Computed values

We ran hybrid DFT (HSE06) on aluminum at the zirconium position (Al_Zr) in monoclinic zirconia (charge +1, spin 1, about C1 symmetry, nucleus: Zr with 7 O at 2.03 to 2.28 Å, 2.28 Å from the atom with the most spin) (remark: a lower, rearranged state exists) and found that its ⁹¹Zr quadrupole coupling constant C_Q is -43.1 MHz, its electric field gradient asymmetry parameter is 0.23, its N↑ − N↓ in the atom's Voronoi cell is -0.022 electrons, its s-orbital spin population in the atom's PAW sphere is -0.004 electrons, its p-projected spin magnetization within the atom's PAW sphere is -0.001 electrons and its atomic d spin population ρ_d (PAW sphere) is -0.016 electrons.